DFT results

Compound  Symmetry  Theory  Result
Hf5CuSb3  P63/mcm  DFT (r2SCAN)  hafnium 5d density of states at the Fermi energy per eV per hafnium atom 0.60; copper 3d density of states at the Fermi energy per eV per copper atom 0.12; antimony 5s density of states at the Fermi energy per eV per antimony atom 0.010; antimony 5p density of states at the Fermi energy per eV per antimony atom 0.067
BiIn3Pt12  P4/mmm, no. 123  DFT (r2SCAN)  average volume per atom 16.5 A^3/atom